crystal & case & functional & remark & Zr 3d5/2 CLS relative to the substrate component [eV] \\
\hline
clean monoclinic ZrO2(-111) surface & surface Zr atom (bonded to 6 O, and to S of the adsorbate; 1.1 Å below the adsorbate-free surface's top heavy atom) beside intact adsorbed MeSH, coverage 0.75 per nm² & PBEsol ΔSCF on r2SCAN+rVV10 geometries & its lab check passed, but had no case like this; at best metastable, as a reacted form is lower; less sure for a transition metal in a compound & 0.06 \\